Computed values

- ScMg3O3N (space group P4/nmm): HSE06 total magnetic moment per atom 0.00 Bohr magnetons per atom
- RbCuPdTe5 (space group P21/m): r2SCAN total magnetic moment per atom 0.00 Bohr magnetons per atom